compound	case	functional	remark	avg. ICOHP (Si–N back bonds, intact), before modification, surface Si binding 1 added Br [eV]	mean ICOHP of the intact Si–N back bonds after modification, for surface Si bonded to 1 added Br [eV]
restructured bare (0001)-oriented beta-Si<sub>3</sub>N<sub>4</sub> surface after exchanging 0.7 × 10¹⁴ N atoms/cm² for 3 Br apiece	1.50 nm² cell	r2SCAN+rVV10	a rebuilt layer, which a real surface needn't reach; from a provisional projection	-7.76	-7.76